Simulation summary

- tetragonal Al4CoIr5 [P4/mmm]: DFT-PBEsol lowest optical phonon at the zone centre (negative if imaginary) 65.62 cm⁻¹
- trigonal Cu2AgRu [P3m1]: DFT-PBEsol lowest optical phonon at the zone centre (negative if imaginary) 63.95 cm⁻¹
- CaAuAl [P-62m]: DFT-PBEsol lowest optical phonon at the zone centre (negative if imaginary) 63.69 cm⁻¹
- hexagonal AlCr4GeC2 [P-6m2]: DFT-PBEsol lowest optical phonon at the zone centre (negative if imaginary) 90.66 cm⁻¹
- monoclinic CuHf2Ge [P21/m]: DFT (r2SCAN) lowest optical phonon at the zone centre (negative if imaginary) 83.88 cm⁻¹
- monoclinic CdCaI4 [C2/m]: rVV10 lowest optical phonon at the zone centre (negative if imaginary) 37.60 cm⁻¹
- CaPd2GaGe [P4/nmm]: PET-OMAD-S (machine-learned potential) lowest optical phonon at the zone centre (negative if imaginary) 50.21 cm⁻¹
- hexagonal MoScC2 [P63/mmc]: PET-MAD-S 1.6 (machine-learned potential) lowest optical phonon at the zone centre (negative if imaginary) 128.6 cm⁻¹
- monoclinic Ga2In3P3Sb2 [Cm]: PET-OMat-S (machine-learned potential) lowest optical phonon at the zone centre (negative if imaginary) 40.27 cm⁻¹
- tetragonal In5Zr4Sc [P4/mmm]: DFT-PBEsol lowest optical phonon at the zone centre (negative if imaginary) 45.78 cm⁻¹
- RbK3Na2As2 [P3m1]: PET-OMat-S (machine-learned potential) lowest optical phonon at the zone centre (negative if imaginary) 47.29 cm⁻¹
- rhombohedral PdPt2Ge4 [R-3m]: PET-MAD-S 1.6 (machine-learned potential) lowest optical phonon at the zone centre (negative if imaginary) 46.13 cm⁻¹